Calculated properties

With optB88-vdW//rev-vdW-DF2, we obtain for the reaction CH2CH* → C2H2* + H* on Si/Ti-terminated Ti5Si3(0001) (remark: not checked against measurements; the program warned about an electronic state) a reaction energy (each species adsorbed separately) of -1.90 eV.